Computed values

With r2SCAN+rVV10, we obtain for a surface Zn atom (bonded to 3 O, and to Cl of the adsorbate; 1.7 Å below the adsorbate-free surface's top heavy atom) beside intact adsorbed AlCl3 on bare non-crystalline InGaZnO4 (adsorbate coverage of 0.86 per nm²) (remark: one small patch, and a learned potential made the glass) a minimum Zn–O bond length of 1.91 Å, a longest Zn–O bond of 2.05 Å and a Zn–Cl bond length to the adsorbate of 2.24 Å.